| Compound | Space group | Case | Functional | Result |
|---|---|---|---|---|
| MnCuPtAu | Pmmm | on the lattice of MnIrPtAu | r²SCAN | net magnetic moment 0.00 μB/atom |
| Pb2Se3S | Fmm2 | - | BEEF-vdW | volume 27.7 Å³/atom |